bare Ti(0001), surface Ti atom (bonded to 12 Ti, and to Hf of the adsorbate; 0.6 Å below the adsorbate-free surface's top heavy atom) beside reacted HfCl4 (split into Cl2Hf (on Ti) and 2 × Cl (on Ti)), coverage 0.84 per nm² | r2SCAN ΔSCF on r2SCAN+rVV10 geometries (remark: its lab check passed, but had no case like this; other products may be lower) | Ti 2p3/2 core-level binding energy (CLBE, Fermi-level reference, aligned to one measured peak) 452.96 eV | binding energy offset of the titanium 2p3/2 photoemission peak from the substrate's own peak -0.77 eV | initial-state contribution to the Ti 2p3/2 core-level shift relative to the substrate peak -0.89 eV | relaxation contribution to the Ti 2p3/2 chemical shift with respect to the substrate peak 0.12 eV
hydroxylated (001) surface of anatase TiO2 with 4.7 terminal OH groups per nm², Ti atom (in C11H18OTi; bonded to O and 5 C, and to 2 O of the surface) of the adsorbed product of the step O-H* + O-Ti(C5Me5)(OMe)2* → (O)2Ti(C5Me5)(OMe)* + MeOH (earlier: Ti(C5Me5)(OMe)3 binds at O-H and loses OMe as MeOH), coverage 0.78 per nm² | HSE06 ΔSCF on r2SCAN+rVV10 geometries (remark: its lab check passed, but had no case like this; the real surface's full reconstruction is left out; its calibration, in a metal, may not carry over; the product may have lower forms; less sure for a transition metal in a compound) | EB(Ti 2p3/2) (adsorbate-free surface E_vac = 0, calibrated to one experimental line) 462.22 eV
clean C54-TiSi2(001), surface Ti atom (bonded to H and 7 Si, and to Si of the adsorbate; level with the adsorbate-free surface's top heavy atom) beside intact adsorbed SiH2(NHtBu)2, coverage 0.64 per nm² | r2SCAN ΔSCF on r2SCAN+rVV10 geometries (remark: its lab check passed, but had no case like this; the thin slab distorts; the surface is metastable, as it has a lower form; its calibration, in a metal, may not carry over; at best metastable, as a reacted form is lower) | Ti 2p3/2 core-level binding energy (CLBE, Fermi-level reference, aligned to one measured peak) 453.84 eV
p(2×2)-O/Ir(111) (0.25 ML, fcc hollow), Ti atom (bonded to 4 Br, and to O and Ir of the surface) of intact adsorbed TiBr4, coverage 0.98 per nm² | PBEsol ΔSCF on r2SCAN+rVV10 geometries (remark: its lab check passed, but had no case like this; its calibration, in a metal, may not carry over; at best metastable, as a reacted form is lower; a bond of the surface opens; less sure for a transition metal in a compound) | Ti 2p3/2 core-level binding energy (CLBE, Fermi-level reference, aligned to one measured peak) 455.23 eV
pristine TiN (100) facet, surface Ti atom (bonded to 5 N, and to F of the adsorbate; 0.1 Å below the adsorbate-free surface's top heavy atom; one of 2 alike) beside intact adsorbed CH2F2, coverage 0.86 per nm² | r2SCAN ΔSCF on r2SCAN+rVV10 geometries (remark: its lab check passed, but had no case like this; its calibration, in a metal, may not carry over) | Ti 2p3/2 core-level binding energy (CLBE, Fermi-level reference, aligned to one measured peak) 454.82 eV
metal-insulator-metal stack (amorphous HfO2, TiN(001) electrodes), Ti atom (bonded to 5 N at 2.03 to 2.12 Å and 1 O at 2.21 Å; bonded to the added O; 4.2 Å into the electrode from the electrode's outer plane) at O on N's site (4.2 Å into the electrode from the electrode's outer plane) in a stack | LAK ΔSCF on r2SCAN geometries (remark: atoms' shifts narrowly missed their lab check; one small model of the interface; the stack has a lower, rebuilt form) | Ti 2p3/2 XPS peak position in binding energy (EF = 0, calibrated to one measured peak) 454.97 eV | shift in the titanium 2p binding energy from its average in the interior of the electrode in the structure without the defect -0.08 eV